| formula | case | functional | remark | kinetic isotope effect on the forward rate, hydrogen over deuterium (at 125 °C) | kinetic isotope effect on the forward rate, hydrogen over deuterium (at 400 °C) | kinetic isotope effect on the reverse rate, hydrogen over deuterium (at 125 °C) | kinetic isotope effect on the reverse rate, hydrogen over deuterium (at 400 °C) |
|---|---|---|---|---|---|---|---|
| O vacancy near the SiO2/Si0.75Ge0.25(001) interface, with Si0.75Ge0.25 strained to Si | 2.0 Å into the amorphous SiO2 from interface 1, total charge 0, reaction: Si-Si + H2O → Si-OH + H-Si | r2SCAN + harmonic transition-state theory | one path at one site in one model; only H's modes are counted, with one too many at the saddle; no tunnelling; not checked against measurements | 2.9 | 1.7 | 1.3 | 1.1 |
| normal Al-O bond near the interface of a-ZrO2 on a-Al2O3 | 1.0 Å into the amorphous Al2O3 from interface 1, total charge 0, reaction: among the atoms of Al-O + HF, a step that breaks Zr-F, Zr-F, O-Al, O-H and Al-O and forms O-H, Al-F and Al-F | r2SCAN + harmonic transition-state theory | one path at one site in one model; a more direct path may be much lower; an end point may not be fully relaxed; only H's modes are counted, with one too many at the saddle; no tunnelling; not checked against measurements | 0.8 | 0.9 | 1.0 | 1.0 |